With ωB97X-D3(BJ), we obtain for the reactant complex of the gas-phase protolysis MoCl4 + HN(CH3)2 → Mo(N(CH3)2)Cl3 + HCl (triplet) a Mo-Cl distance (bond that the reaction breaks) of 2.25 Å, a Mo-Cl Mayer bond order (bond that the reaction breaks) of 1.05, a H-N distance (bond that the reaction breaks) of 1.02 Å, a H-N Mayer bond order (bond that the reaction breaks) of 0.94, a Mo-N distance (bond that the reaction forms) of 2.30 Å and a Mo-N Mayer bond order (bond that the reaction forms) of 0.41. With ωB97X-D3(BJ), we obtain for the saddle point for the gas-phase MoO₂Cl₂ + SiH₂Cl₂ → MoH(O)₂Cl + SiHCl₃ ligand-exchange reaction (reaction path with spin multiplicity 1) a Mo-Cl distance (breaking bond) of 2.46 Å, a Mo-Cl Mayer bond order (breaking bond) of 0.60, a Si-H distance (breaking bond) of 1.62 Å, a Si-H Mayer bond order (breaking bond) of 0.48, a Mo-H distance (forming bond) of 1.82 Å and a Mo-H Mayer bond order (forming bond) of 0.41. With ωB97X-D3(BJ), we obtain for the protonolysis reaction MoCl₄ + (CH₃)₂NNH₂ → Mo(CH₃N(CH₃)NH)Cl₃ + HCl in the gas phase a Mo-Cl distance (reacting bond in the first reactant) of 2.22 Å, a Mo-Cl Mayer bond order (reacting bond in the first reactant) of 1.12, a Hirshfeld charge on the Mo in the first reactant of 0.61 e, a H-N distance (reacting bond in the second reactant) of 1.01 Å and a H-N Mayer bond order (reacting bond in the second reactant) of 0.99. Calculations on the product complex for the gas-phase ligand-exchange reaction MoO₂Cl₂ + SiH(CH₃)₃ → MoH(O)₂Cl + SiCl(CH₃)₃ (2S+1 = 1) with ωB97X-D3(BJ) yield a Mo-Cl distance (bond that the reaction breaks) of 2.88 Å, a Mo-Cl Mayer bond order (bond that the reaction breaks) of 0.28, a Si-H distance (bond that the reaction breaks) of 4.44 Å, a Si-H Mayer bond order (bond that the reaction breaks) of 0.00, a Mo-H distance (bond that the reaction forms) of 1.70 Å and a Mo-H Mayer bond order (bond that the reaction forms) of 0.93. Calculations on the product complex for the gas-phase ligand-exchange reaction MoOCl₄ + Zn(C₂H₅)₂ → MoO(C₂H₅)Cl₃ + Zn(C₂H₅)Cl (2S+1 = 1) with ωB97X-V yield a Mo-Cl distance (bond that the reaction breaks) of 2.71 Å, a Mo-Cl Mayer bond order (bond that the reaction breaks) of 0.51, a Zn-C distance (bond that the reaction breaks) of 4.21 Å, a Zn-C Mayer bond order (bond that the reaction breaks) of 0.00, a Mo-C distance (bond that the reaction forms) of 2.08 Å and a Mo-C Mayer bond order (bond that the reaction forms) of 1.10. With ωB97X-D3(BJ), we obtain for the homogeneous gas reaction in which MoCl₄ and SiH(CH₃)₃ swap ligands to yield MoHCl₃ and SiCl(CH₃)₃ a Mo-Cl distance (reacting bond in the first reactant) of 2.22 Å, a Mo-Cl Mayer bond order (reacting bond in the first reactant) of 1.12, a Hirshfeld charge on the Mo in the first reactant of 0.61 e, a Si-H distance (reacting bond in the second reactant) of 1.49 Å, a Si-H Mayer bond order (reacting bond in the second reactant) of 0.94 and a Hirshfeld charge on the Si in the second reactant of 0.36 e. Calculations on the pre-reaction complex of the gas-phase ligand exchange MoOCl₃ + SiH₂I₂ → MoOCl₂I + SiH₂ClI (spin doublet) with ωB97X-D3(BJ) yield a Mo-Cl distance (bond that the reaction breaks) of 2.31 Å, a Mo-Cl Mayer bond order (bond that the reaction breaks) of 0.91, a Si-I distance (bond that the reaction breaks) of 2.47 Å, a Si-I Mayer bond order (bond that the reaction breaks) of 0.98, a Mo-I distance (bond that the reaction forms) of 2.83 Å and a Mo-I Mayer bond order (bond that the reaction forms) of 0.55. With ωB97X-D3(BJ), we obtain for gaseous MoCl4Br⁺ (singlet, cation of: bromotetrachloromolybdenum) a Mo-Cl distance (center to ligand) of 2.212 Å, a Mo-Br distance of 2.268 Å, a smallest Br-Mo-Cl angle of 104 degrees, a largest Br-Mo-Cl angle of 107 degrees, a smallest Cl-Mo-Cl angle of 86 degrees and a largest Cl-Mo-Cl angle of 153 degrees. With ωB97X-D3(BJ), we obtain for gaseous MoCl2Br3⁻ (triplet, anion of: tribromodichloromolybdenum) a Mo-Cl distance (center to ligand) of 2.258 Å, a shortest Mo-Br distance (center to ligand) of 2.406 Å, a longest Mo-Br distance (center to ligand) of 2.523 Å, a smallest Br-Mo-Br angle of 90 degrees, a largest Br-Mo-Br angle of 180 degrees and a smallest Br-Mo-Cl angle of 90 degrees.